DFT results

r²SCAN predicts that Fe6SiB2 (space group P-62m) has a ρ of 6.96 g cm⁻³, a decomposition energy ΔE_d (compound minus competing phases) of 157 meV atom⁻¹, an E_coh of 5.10 eV atom⁻¹ and a density of states at the Fermi energy of 0.32 per eV per atom.
r²SCAN gives HgCdO2 (space group No. 12) a ρ of 8.89 g cm⁻³, a decomposition energy ΔE_d (compound minus competing phases) of -17 meV atom⁻¹ and an E_coh of 2.66 eV atom⁻¹.
r²SCAN gives SrO2 (space group I4/mmm) a ρ of 4.75 g cm⁻³ and an E_coh of 4.58 eV atom⁻¹. Experiment gives it a density of 4.78 g/cm³.
r²SCAN predicts that BaC6 (space group No. 194) has a ρ of 4.07 g cm⁻³, a decomposition energy ΔE_d (compound minus competing phases) of -27 meV atom⁻¹, an E_coh of 6.96 eV atom⁻¹ and a density of states at the Fermi energy of 0.21 per eV per atom.
r²SCAN gives FeC3O3S (space group No. 2) a ρ of 2.03 g cm⁻³, a decomposition energy ΔE_d (compound minus competing phases) of 268 meV atom⁻¹ and an E_coh of 5.54 eV atom⁻¹.
r²SCAN predicts that CaAlO(BO3) (space group No. 37) has a ρ of 2.61 g cm⁻³, a decomposition energy ΔE_d (compound minus competing phases) of 10 meV atom⁻¹ and an E_coh of 6.46 eV atom⁻¹.
r²SCAN predicts that CoZn4 (space group No. 198) has a ρ of 8.13 g cm⁻³, a decomposition energy ΔE_d (compound minus competing phases) of 70 meV atom⁻¹, an E_coh of 2.12 eV atom⁻¹ and a density of states at the Fermi energy of 0.43 per eV per atom.
r²SCAN gives Hf3Ge2 (space group No. 127) a ρ of 12.06 g cm⁻³, a decomposition energy ΔE_d (compound minus competing phases) of -13 meV atom⁻¹, an E_coh of 6.13 eV atom⁻¹ and a density of states at the Fermi energy of 0.61 per eV per atom.
r²SCAN+rVV10 predicts that Dy3SnSe2 (space group No. 71) has a ρ of 8.30 g cm⁻³, a decomposition energy ΔE_d (compound minus competing phases) of 0 meV atom⁻¹ and a density of states at the Fermi energy of 0.29 per eV per atom.
r²SCAN gives Hf6Sn2As (space group No. 189) a ρ of 12.21 g cm⁻³, a decomposition energy ΔE_d (compound minus competing phases) of -9 meV atom⁻¹, an E_coh of 5.91 eV atom⁻¹ and a density of states at the Fermi energy of 0.30 per eV per atom.
r²SCAN predicts that Ta5Ga2Sn (space group No. 69) has a ρ of 13.91 g cm⁻³, a decomposition energy ΔE_d (compound minus competing phases) of 16 meV atom⁻¹, an E_coh of 6.33 eV atom⁻¹ and a density of states at the Fermi energy of 0.61 per eV per atom.
r²SCAN+rVV10 predicts that Ruddlesden-Popper Ca3Ti2O7 has a ρ of 3.85 g cm⁻³, a decomposition energy ΔE_d (compound minus competing phases) of 12 meV atom⁻¹ and an E_coh of 6.49 eV atom⁻¹. Experiment gives it a density of 3.75 g/cm³ (annealed at 1200 C).
r²SCAN+rVV10 predicts that Y2Se5 (space group Cmcm) has a ρ of 5.93 g cm⁻³, a decomposition energy ΔE_d (compound minus competing phases) of 17 meV atom⁻¹, an E_coh of 4.74 eV atom⁻¹ and a density of states at the Fermi energy of 0.14 per eV per atom.
r²SCAN gives TiIn (space group No. 123) a ρ of 6.97 g cm⁻³, a decomposition energy ΔE_d (compound minus competing phases) of -26 meV atom⁻¹, an E_coh of 3.80 eV atom⁻¹ and a density of states at the Fermi energy of 0.37 per eV per atom.
r²SCAN predicts that MgWIr2 (space group No. 225) has a ρ of 16.26 g cm⁻³, a decomposition energy ΔE_d (compound minus competing phases) of 263 meV atom⁻¹, an E_coh of 6.10 eV atom⁻¹ and a density of states at the Fermi energy of 0.56 per eV per atom.
r²SCAN+rVV10 gives Sc2S3 (space group No. 70) a ρ of 2.94 g cm⁻³, a decomposition energy ΔE_d (compound minus competing phases) of -112 meV atom⁻¹ and an E_coh of 5.75 eV atom⁻¹. Experimentally, it has a density of 2.91 g/cm³ (orthorhombic, 298 K) and a cohesive energy of 5.71 eV per atom (heats of formation).